{"compound": "HfN", "space_group": "Fm-3m", "system": "Ca diffusion via vacancies, Hf-site substitutional–vacancy pair, vacancy also on the Hf site", "method": "r2SCAN", "remark": "not checked against measurements; activation energies built on it missed their lab check", "migration barrier in all three dimensions [eV]": 4.75, "highest saddle-point energy for solute jumps, relative to the most stable solute–vacancy pair [eV]": 3.68}
{"compound": "bare cubic TaN(100), distorted", "system": "surface Ta atom (bonded to 5 N, and to In of the adsorbate; 0.7 Å below the adsorbate-free surface's top heavy atom) beside reacted InCl3 (split into Cl2In (on Ta) and Cl (on Ta)), coverage 0.65 per nm²", "method": "r2SCAN ΔSCF on r2SCAN+rVV10 geometries", "remark": "its lab check passed, but had no case like this; the thin slab distorts; the surface is metastable, as it has a lower form; the slab is probably too thin, so it may be 0.4 eV off; its calibration, in a metal, may not carry over; other products may be lower", "Ta 4f7/2 binding energy (referenced to the Fermi level, calibrated to one measured line) [eV]": 23.85}
{"compound": "F diffusion along the coincidence interface of Ru(0001) with Ti-terminated TiN(111)", "system": "periodic interface cell with 16:13 surface cells, 13.9° between the lattices, TiN strain 0.3% × 0.3%", "method": "RPBE", "remark": "the same calculation in r2SCAN missed its lab check; an idealized interface", "activation enthalpy of diffusion in the [2-1-10] direction, including any defect formation enthalpy [eV]": 1.81, "activation enthalpy of diffusion in the [01-10] direction, including any defect formation enthalpy [eV]": 1.81, "minimum activation energy over directions, referenced to bulk diffusion [eV]": -0.14, "activation energy of the triple product sδD_gb minus that of bulk diffusion (easiest direction) [eV]": -3.37}
{"compound": "the aqueous cleavage of the Si-O bond of Si(CH2CH2CF3)(OH)2-OSiH3 (a cluster model of a low-k film or a silane's monolayer) by HF", "system": "3 further explicit waters, etchant at 1 mol/L, an alternative to the lowest path found, associative path", "method": "r2SCAN-D4/SMD//B3LYP-D4", "remark": "this method missed its lab check", "Gibbs free energy barrier at 25 °C (largest rise from the reactants or any preceding minimum) [kJ mol⁻¹]": 59.0}
{"compound": "a parallel bilayer of MoSi2N4 in AbBcBbA BcCaCcB stacking", "system": "under a vertical pressure of 1 GPa, sites lettered from the bottom, anions in capitals", "method": "optB86b-vdW", "remark": "not checked against measurements", "d_int (distance between the layers' facing atomic planes) [Å]": 2.896, "electrostatic potential step Δφ across the slab (vacuum above minus below) [mV]": 170.3, "interlayer shear mode (SM) frequency for rigid layers [1/cm]": 20.1, "interlayer breathing mode of rigid layers [1/cm]": 38.3, "avg. ESP at upper-layer atoms minus avg. ESP at lower-layer atoms [mV]": 165.9}
{"compound": "Cr_W+O_Se complex, two substituents on neighbouring sites, in isolated free-standing monolayer 2H-WSe2", "method": "HSE06", "remark": "may be a broken-symmetry spin state; such sites, shapes and spins missed their lab check", "total magnetic moment (spin only) in charge state +1 [Bohr magnetons]": 1}
{"compound": "polar Pca2₁ phase of ZrO2 with 6.25 cat.% La and compensating vacancies on 1.56% of O sites", "system": "(111) epitaxial film, -2% biaxial strain, alloy modeled by one Zr30La2O63 SQS, polarization reversal of 32 formula units along the lowest path found without constraints", "method": "HSE06 on r2SCAN+rVV10 geometries", "calculated bandgap (at the transition state) [eV]": 4.9}
{"compound": "the reaction CH3OH* → CH3* + OH* on Ru(0001) precovered with 2.9 tmm per nm²", "system": "1.02 nm² cell, tmm: trimethylenemethane", "method": "r2SCAN+rVV10//rev-vdW-DF2", "remark": "the same calculation in rev-vdW-DF2 missed its lab check on clean surfaces' barriers; a lower path, on which other bonds change too, may exist; only an estimate, as no saddle converged; it binds differently on the clean surface", "ΔEa,app (covered − clean), with gas-phase reference states [eV]": 0.63}
{"compound": "gaseous InMe2(iPr-amd)", "system": "name: (N,N'-diisopropylacetamidinato)dimethylindium", "method": "B2GP-PLYP-D3(BJ)//ωB97X-D3(BJ)", "remark": "not checked against measurements", "first vertical ionization energy [eV]": 7.43, "adiabatic IE [eV]": 7.10}
{"compound": "Hf_Zn-doped Zn2SnO4 (P4122) at 3.12% Zn-site occupancy, 7.7×10²⁰ cm⁻³", "system": "r2SCAN cell dimensions of the dopant-free crystal, periodic neutral dopants on 6-coordinate sites with O ligands, spin-orbit effects excluded", "method": "r2SCAN", "remark": "the same calculation in HSE06 missed its lab check", "calculated Δ(EC − EV) of the pristine host with the same density n of jellium-compensated electrons [eV]": -0.021, "optical band gap widening (undoped host, same electron concentration, jellium background) [eV]": 1.361, "optical effective mass of the undoped host with the same number of electrons added in a jellium background [m₀]": 0.469, "unscreened plasma energy ħω_p of the undoped host at the same electron density in jellium [eV]": 2.13}
{"compound": "CH2CCH2 adsorbed on the Si-terminated NiSi2(111) surface precovered with 2.6 Si atoms/nm²", "system": "periodic surface cell of 1.15 square nanometres", "method": "RPBE//rev-vdW-DF2", "remark": "the same calculation in rev-vdW-DF2 missed its lab check on clean surfaces; the surface itself rearranges", "Ead (negative = bound) [eV]": -1.28, "ΔΔE_ads vs. clean surface (positive = weaker binding) [eV]": -0.11}
{"compound": "O vacancy near the amorphous-Al2O3/bixbyite-In2O3(001) interface", "system": "2.5 Å inside c-In2O3 (bixbyite) from interface #2, site with 4 In neighbours", "method": "HSE06", "remark": "one site in one model", "net spin moment of the cell at charge +2 [Bohr magnetons]": 0.00, "shortest In-In distance across the vacancy in charge state +2 [Å]": 3.53}
{"compound": "monoclinic O2Zr", "space_group": "P21/c", "system": "Hf–O complex (Hf(Zr)–O(i)), charge -1, spin 1/2, about C1 symmetry, nucleus: Zr with 8 O at 2.06 to 2.37 Å, 2.35 Å from the atom with the most spin", "method": "PBEsol on HSE06 geometries", "remark": "this charge is never the stable one", "quadrupolar coupling constant of ⁹¹Zr [MHz]": -31.8, "atomic spin population (Voronoi partitioning) [electrons]": -0.004}
{"compound": "Li-segregated Cu(111)/Ru(0001) coincidence interface", "system": "most stable site, solute coverage 1 per 0.72 nm², surface-cell ratio 13:12, rotation angle 16.1°, Ru strain -2.7% and -2.7%", "method": "r2SCAN", "remark": "an idealized interface, with no sites tried inside the Ru", "distance from the Li solute to the nearest Cu atom [Å]": 2.45, "distance from the Li solute to the nearest Ru atom [Å]": 2.46, "net Bader charge of the Li solute [e]": 0.84, "volume of the Voronoi polyhedron around the Li solute [Å^3]": 12.4}
{"compound": "β-CSi", "system": "Zn replacing Si, 3C polytype, q = +1, S = 3/2, ~Td", "method": "r2SCAN on HSE06 geometries", "N↑ − N↓ summed over all C atoms [electrons]": 2.69, "N↑ − N↓ summed over all Si atoms [electrons]": 0.10, "N↑ − N↓ summed over all Zn atoms [electrons]": 0.22}
{"compound": "Cu diffusion along the Σ9 (221)[1-10] symmetric tilt grain boundary in fcc Ir", "method": "PBEsol", "remark": "the same calculation in r2SCAN missed its lab check", "activation enthalpy of diffusion in the [1-10] direction, including any defect formation enthalpy [eV]": 2.44, "activation enthalpy of diffusion in the [11-4] direction, including any defect formation enthalpy [eV]": 3.13, "minimum activation energy over directions, referenced to bulk diffusion [eV]": -1.92, "activation energy of the triple product sδD_gb minus that of bulk diffusion (easiest direction) [eV]": -2.14}